- ordered Rb0.5K0.5Re2As2(010) slab in #12, 5.9 Å film: GGA-PBEsol (remark: doubtful: it includes the strain energy of another functional's geometry) surface formation energy 1.49 J/m2
- LiRhB2 in #187, substitutional P on the B site, 1 in 12: r2SCAN meta-GGA (remark: doubtful: the average over energy may be far from the value at the Fermi level itself, and can even change the other way) density of states N(E) averaged over approximately EF ± 0.4 eV 0.341 states/eV per atom
- InS in P63/mmc: rev-vdW-DF2 directional harmonic mean hole mass ⟨1/mh*⟩⁻¹ 0.231 mₑ
- PbSiGe2(11-20) slab in #156, 8.3 Å film: DFT-LDA electron affinity χ 4.44 eV
- Sn4Ge7Si in P3m1, neutral Si-on-Ge antisite (site 7 of 7), 36-atom cell, from the pure elements: GGA-PBEsol formation enthalpy 0.21 eV
- B2 FeRh(110) slab in #221, 4.2 Å film: PW91 density of states N(E) averaged over approximately EF ± 0.2 eV 0.836 states/eV per atom, spin polarization near EF -44.10 %, maximum atom-resolved spin moment 3.227 μ_B
- SnGe2N4 in #11: GGA-PBEsol electron band mass 0.16 mₑ
- SrPbZrRuO6 in #82: MACE-MPA-0 (machine-learned potential) atomic volume 13.6 Å³ per atom
- K4HgP2(11-20) slab in #166, 8.4 Å film: GGA-PBE calculated Eg (direct) 0.352 eV
- fcc Ni(111) slab, 22.3 Å film: GGA-PBE average distance from each atom to its closest neighbor 2.479 angstrom, z_max − z_min of the slab's atomic positions 20.25 angstrom, shortest interatomic distance 2.465 angstrom
- Sb2Se3 in #62, isolated sheet, 2 layers: HSEsol calculated Eg (direct) 1.326 eV [experiment: bulk Sb2Se3 (orthorhombic, Pnma): smallest direct gap 1.17 eV (298 K)]
- ordered CdS0.5Se0.5(11-20) slab in #166, 7.9 Å film: revPBE (remark: doubtful: it includes the strain energy of another functional's geometry) surface formation energy 0.31 J/m2